DFT results

In3I2Br (P-6m2); LDA; lowest optical phonon at the zone centre (negative if imaginary) 34.56 cm⁻¹